{"compound": "indium(II) selenide", "space_group": "R3m", "system": "nanosheet, 2 layers thick", "method": "HSE06@PBE", "VBM depth below vacuum [eV]": 6.00}